r2SCAN with HSE06 band edges predicts that N incorporated on the O sublattice in Sc₁₁Nb₃O₂₄ (No. 1) (on the 1a site, fractional coordinates 0.59, 0.66, 0.62) has a spectral width of the emission at T = 300 K (e⁻ capture, initial q = 0) of 0.73 eV. r2SCAN with HSE06 band edges gives N incorporated on the O sublattice in Mg₆GeO₈ (No. 225) (at (0.23, 0, 0) on a 24e lattice site) a spectral width of the emission at T = 300 K (e⁻ capture, initial q = 0) of 0.78 eV. r2SCAN with HSE06 band edges gives Mg incorporated on the Al sublattice in BaSr₂AlO₄F (No. 140) (remark: further charges may be stable) a spectral width of the emission at T = 300 K (e⁻ capture, initial q = 0) of 0.69 eV. DD-RSH-CAM gives a vacant O site in zinc orthostannate (No. 91) (8d site (0.01, 0.26, 0.76)) (remark: further charges may be stable) a PL band width W(300 K) for hole capture by the +1 state of 0.69 eV. r2SCAN+rVV10 with HSE06 band edges gives Br incorporated on the Se sublattice in K₄GeSe₄ (No. 218) (Wyckoff site 24i, x = 0.1, y = 0.35, z = 0.61) a PL band width W(300 K) for hole capture by the 0 state of 0.51 eV. r2SCAN with HSE06 band edges gives Li incorporated on the Ca sublattice in SrCa₂O₃ (No. 164) (remark: further charges may be stable) a spectral width of the emission at T = 300 K (e⁻ capture, initial q = 0) of 0.61 eV. r2SCAN+rVV10 with HSE06 band edges gives Cr incorporated on the Si sublattice in orthorhombic silicon diselenide (remark: further charges may be stable) a spectral width of the emission at T = 300 K (e⁻ capture, initial q = 0) of 0.31 eV. r2SCAN with HSE06 band edges predicts that a vacant K site in KScO₂ (No. 166) (remark: further charges may be stable) has a spectral width of the emission at T = 300 K (e⁻ capture, initial q = 0) of 0.65 eV. r2SCAN with HSE06 band edges gives a vacant Ga site in ordered Ga₀.₇₅Al₀.₂₅P (No. 121) (Wyckoff position 4d (0, 0.5, 0.25)) a PL band width W(300 K) for hole capture by the 0 state of 0.37 eV. r2SCAN with HSE06 band edges gives Se on the B site in AgBSe₂ (No. 122) (remark: further charges may be stable) a PL band width W(300 K) for hole capture by the -2 state of 0.34 eV. r2SCAN with HSE06 band edges gives Lu on the Nb site in lutetium niobate (No. 13) a spectral width of the emission at T = 300 K (e⁻ capture, initial q = -1) of 0.59 eV. r2SCAN with HSE06 band edges predicts that Li incorporated on the Zn sublattice in ZnTi(BO₃)₂ (No. 14) (remark: further charges may be stable) has a spectral width of the emission at T = 300 K (e⁻ capture, initial q = 0) of 0.80 eV. r2SCAN with HSE06 band edges gives N incorporated on the O sublattice in CaGe₄O₉ (No. 5) (on the 2a site, fractional coordinates 0, 0.23, 0) a spectral width of the emission at T = 300 K (e⁻ capture, initial q = 0) of 0.74 eV. r2SCAN with HSE06 band edges predicts that Al incorporated on the Si sublattice in BaY₂Si₂O₇F₂ (No. 2) (Wyckoff site 2i, x = 0.27, y = 0.93, z = 0.22) (remark: further charges may be stable) has a spectral width of the emission at T = 300 K (e⁻ capture, initial q = 0) of 0.81 eV. r2SCAN+rVV10 with HSE06 band edges predicts that O incorporated on the Cl sublattice in iodine trichloride (No. 14) (at (0.25, 0.75, 0.3) on a 4e lattice site) has a spectral width of the emission at T = 300 K (e⁻ capture, initial q = 0) of 0.51 eV. r2SCAN with HSE06 band edges predicts that Nd incorporated on the Ga sublattice in ordered Ga₀.₅Al₁.₅O₃ (No. 2) has a spectral width of the emission at T = 300 K (e⁻ capture, initial q = +1) of 0.81 eV.